crystal & case & method & remark & result \\
\hline
bilayer of GaSe-type GaInSe2 (Se-Ga-In-Se from the bottom) on GaSe-type GaInSe2 (Se-In-Ga-Se from the bottom) midway between AbbA BccB and AbbA CaaC stacking & stacking sequence read from the bottom up, capital letters denote anions & r2SCAN+rVV10 & not checked against measurements & E$_{rel}$ (reference: AbbA BccB stacking) 17.23 meV per unit cell; interlayer gap Δz between the interfacial atomic planes 3.361 angstrom \\
bilayer of GaSe-type GaInS2 (S-Ga-In-S from the bottom) on GaSe-type GaInS2 (S-In-Ga-S from the bottom) in AbbA AbbA stacking & stacking sequence read from the bottom up, capital letters denote anions & rev-vdW-DF2 & not checked against measurements & E$_{rel}$ (reference: AbbA BccB stacking) 75.91 meV per unit cell; interlayer gap Δz between the interfacial atomic planes 3.744 angstrom \\
a bilayer of GaSe-type Ga2SeTe (Se-Ga-Ga-Te from the bottom) with its upper layer shifted 1/6 of the cell's long diagonal from AbbA AbbA stacking & sites lettered from the bottom, anions in capitals, AbbA BccB is at 1/3 & r2SCAN+rVV10 & not checked against measurements & E$_{rel}$ (reference: AbbA BccB stacking) 48.86 meV per unit cell; interlayer gap Δz between the interfacial atomic planes 3.821 angstrom; ΔV (top vacuum − bottom vacuum) 699.6 mV \\
bilayer of GaSe-type GaInS2 (S-Ga-In-S from the bottom) on GaSe midway between AbbA BccB and AbbA CaaC stacking & site letters run upward, cations lowercase and anions uppercase, layers constrained to equal in-plane lattice constants & LDA & not checked against measurements & E$_{rel}$ (reference: AbbA BccB stacking) 16.90 meV per unit cell; interlayer gap Δz between the interfacial atomic planes 3.159 angstrom; ΔV (top vacuum − bottom vacuum) -383.0 mV \\
parallel bilayer of GaSe-type AlSe midway between AbbA BccB and AbbA CaaC stacking & stacking sequence read from the bottom up, capital letters denote anions & rev-vdW-DF2 & not checked against measurements; sensitive to the choice of valence shells & E$_{rel}$ (reference: AbbA BccB stacking) 13.37 meV per unit cell; interlayer gap Δz between the interfacial atomic planes 3.375 angstrom \\